## IrCo(101̄0) in P3̄m1, no. 164, film 9.2 angstroms in thickness
DFT-r2SCAN results
mean density of states in a window of roughly ±0.2 eV centred on E_F: 1.051 states/eV per atom
spin polarization P close to the Fermi level: -17.08 %
largest on-site spin moment: 2.110 μ_B

## Hf₃PdNiSi₃ in Amm2, no. 38
DFT-r2SCAN results
cell parameter a: 12.93 angstrom
b-axis lattice constant: 3.851 angstrom
c: 10.12 angstrom

## MnS₂O₆F₂ in P3̄, no. 147, neutral oxygen vacancy, supercell of 33 atoms
DFT-r2SCAN results
total magnetization of the cell: 15 μ_B
largest on-site spin moment: 4.398 μ_B

## Hf₃Ta₂S₂Se₈ in Cm, no. 8, neutral hafnium vacancy (site 3 of 3), 30-atom supercell, referenced to the pure elements
MS-PBEl results
remark: doubtful: it includes the strain energy of another functional's geometry
E_form: 5.3 eV

## La₂Pt₄GeSi₃ in P4̄m2, no. 115
DFT-r2SCAN results
mean density of states in a window of roughly ±0.4 eV centred on E_F: 0.474 states/eV per atom

## Pd₂GeO₆, neutral oxygen vacancy (next to 2 Ge and 1 Pd) in a sheet, supercell of 27 atoms
DFT-PBEsol results
remark: doubtful
E_vac − E_CBM: 6.2 eV

## B2 PdCu in Pm3̄m, no. 221
AM05 results
mean density of states in a window of roughly ±0.4 eV centred on E_F: 1.143 states/eV per atom

## GaPSe₄ in P4̄2c, no. 112, tin replacing gallium, 1 of 4 replaced
GW (G₀W₀@HSE06) results
theoretical energy separation between the highest filled and lowest empty states: 1.045 eV